First-principles data

Q: What does r2SCAN+U with independent particles and r2SCAN+U's gap give for WMo₂O₆ (Pbcn)?
A: The spread in the absorption edge across light polarizations is 0.07 eV, the ion-clamped dielectric constant within the independent-particle approximation (IPA) is 6.97, the abs. coeff. (589 nm) is 8.00 per μm and the theoretical maximum solar cell efficiency for a film 30 nm thick is 13.4 %.

Q: What does DFT (PBEsol) give for Hf(CN₂)₂ (Fddd)?
A: The bulk modulus is 162 GPa.

Q: What does r2SCAN meta-GGA give for Nb₂VC₂ (C2/m)?
A: The enthalpy of formation is -0.61 eV per atom.

Q: What does HSE06 with spin-orbit coupling where it matters, over all directions give for ZnGa₂SnP₄ (I4̄2m)?
A: The conduction-band effective mass is 0.58 m0.

Experimentally, TeO2 (P41212) has a refractive index of 2.26 (at 633 nm). Experimentally, TeO2 (tellurite, Pbca) has a size of the birefringence of 0.35 (single crystal, at 671 nm).
Task: estimate the HSE06 with independent particles, at long wavelengths result for TeO₂ (Fm3̄m) (wavelength: 193).
Answer: long-wavelength refractive index (HSE06-IPA) 2.73 and static birefringence Δn (HSE06, IPA) 0.000

Q: What does r2SCAN+D4 give for 2H-MoSe₂ (P6₃/mmc)?
A: The net spin moment is 0.00 μ_B/atom.

Q: What does r2SCAN meta-GGA give for the SrSn₂Sb₂ (0001) surface (R3̄m)?
A: The ionization potential is 3.78 eV.

Task: estimate the r2SCAN+rVV10 result for Li4C3 (C2/m).
Answer: V/N 9.7 Å3/atom

Measurements on SiC (phase not stated) find a density of 3.18 g/cm³ and a cohesive energy of 1230 kJ/mol.
Q: What does r2SCAN meta-GGA give for SiC (Pnnm)?
A: The crystal density is 3.18 g/cc, the E_hull (compound itself excluded from the hull) is 41 meV/atom and the cohesion energy is 6.40 eV per atom.

Task: estimate the r2SCAN+rVV10 result for Tm₃S₄ (I4/mmm).
Answer: crystal density 6.83 g/cc, E_hull (compound itself excluded from the hull) 34 meV/atom and DOS at the Fermi level 0.21 per eV per atom

Q: What does r2SCAN meta-GGA give for CsZn₂As₂ (I4/mmm)?
A: The V/N is 25.7 Å3/atom.

Q: What does r2SCAN meta-GGA give for the (120) surface of CdGaAlSiAs4 (P2221)?
A: The ionization potential is 5.28 eV.

Task: estimate the r2SCAN+rVV10 result for KPrSnTeSe₂ (P3m1).
Answer: V/N 32.1 Å3/atom

Q: What does Boltzmann equation in r2SCAN give for SmPaO₄ (P4/mmm) (temperature: 300)?
A: The Tr(κ_L)/3 (r2SCAN, T = 300 K) is 9.4 W m-1 K-1, the r2SCAN BTE phonon thermal conductivity κ_ph in the direction of poorest heat conduction at 300 K is 7.71 W m-1 K-1, the max/min LTC anisotropy at 300 K (DFT-r2SCAN + BTE) is 1.33, the mean phonon Γ/ω at 300 K (r2SCAN BTE) is 2.92 % and the wave-like tunneling fraction of the lattice thermal conductivity at 300 K from the Boltzmann transport equation with r2SCAN is 4.91 %.

Q: What does r2SCAN, of the electrons alone, at long wavelengths give for NaSbSe₂ (C2/c)?
A: The birefringence Δn is 0.640 and the refractive index is 2.955.

Q: What does r2SCAN+U give for the Sr₄HgMn₂O₉ (101̄0) surface (P321)?
A: The specific surface energy is 1.12 J m⁻².

Task: estimate the r2SCAN meta-GGA result for Ti₃N₅ (P4/nmm).
Answer: enthalpy of formation -1.39 eV per atom

Q: What does r2SCAN meta-GGA give for Tc₃N (P6̄m2)?
A: The ρ(300 K) for 8 nm × 8 nm wire from r2SCAN is 16.1 μΩ-cm.

Q: What does r2SCAN meta-GGA give for NpNbO₆ (R3̄)?
A: The V/N is 14.8 Å3/atom.

In the lab, RuSi (phase not stated) shows a formation enthalpy of -84.098 kJ/mol, or -0.43581 eV/atom.
Task: estimate the r2SCAN meta-GGA result for B2 RuSi.
Answer: enthalpy of formation -0.65 eV per atom

Experimentally, PbBi2S4 (galenabismuthite, Pnma) has a density of 7.04 g/cm³ (298 K).
Task: estimate the r2SCAN+rVV10 result for PbBi₂S₄ (R3̄m).
Answer: crystal density 6.84 g/cc, E_hull (compound itself excluded from the hull) 27 meV/atom and cohesion energy 3.42 eV per atom

Task: estimate the r2SCAN+rVV10 result for TiNiSb (P6₃mc).
Answer: enthalpy of formation -0.55 eV per atom

Task: estimate the perturbation theory (r2SCAN) result for Cu₉Sc₅Se₁₂ (Cm) (temperature: 300, bands: hse06, carriers: electrons, doping: 19).
Answer: optical dielectric constant (AMSET input) 11.9

Q: What does DFT (PBEsol) give for CaRe4B4 (P42/n)?
A: The enthalpy of formation is -0.30 eV per atom.